When Ca/Hf co-doped zinc-blende AlN (8.33% Ca and 8.33% Hf, as fractions of cation sites) (no applied stress, one SQS realization with cell contents Al40Ca4Hf4N48) is calculated with HSE06 on r2SCAN+rVV10 geometries (remark: not checked against measurements), the relative energy with respect to the wurtzite phase is 65.9 meV per formula unit.
We ran HSE06 on r2SCAN+rVV10 geometries on Lu-doped rocksalt Al0.83Sc0.17N with 2.08% of the cation sites substituted (no applied stress, one SQS realization with cell contents Al39Sc8LuN48) (remark: the same calculation in r2SCAN+rVV10 missed its lab check) and found that its relative energy with respect to the wurtzite phase is 212.8 meV per formula unit.
We ran GGA-PBEsol on zb-AlN:Ga with Ga on 66.7% of cation sites (no applied stress, one SQS realization with cell contents Ga32Al16N48) (remark: not checked against measurements) and found that its relative energy with respect to the wurtzite phase is 17.8 meV per formula unit.
We ran DFT-LDA on layered hexagonal AlN alloyed with Mg and Sn (12.5% and 12.5% of the cation sublattice, respectively), flat layers imposed (no applied stress, one SQS realization with cell contents Al36Mg6Sn6N48) (remark: not checked against measurements) and found that its relative energy with respect to the wurtzite phase is 185.7 meV per formula unit.
When GaN in the flat-layer P6_3/mmc-type hexagonal structure (planarity imposed), 25% of cation sites occupied by La (no applied stress, one SQS realization with cell contents Ga36La12N48) is calculated with HSE06 on r2SCAN+rVV10 geometries (remark: not checked against measurements), the relative energy with respect to the wurtzite phase is 372.6 meV per formula unit.
We ran DFT-LDA on Dy-doped rocksalt AlN with 16.7% of the cation sites substituted (no applied stress, one SQS realization with cell contents Al40Dy8N48) (remark: the same calculation in r2SCAN+rVV10 missed its lab check) and found that its relative energy with respect to the wurtzite phase is 283.7 meV per formula unit.
We ran r2SCAN+rVV10 on rock salt GaN with Sc on 33.3% of the cation sites (stress-free, one quasi-random Ga32Sc16N48 cell) (remark: this method missed its lab check) and found that its relative energy with respect to the wurtzite phase is 324.7 meV per formula unit.
When zb-Al0.83Sc0.17N:Y with Y on 2.08% of cation sites (no applied stress, one SQS realization with cell contents Al39Sc8YN48) is calculated with r²SCAN (remark: not checked against measurements), the relative energy with respect to the wurtzite phase is 76.1 meV per formula unit.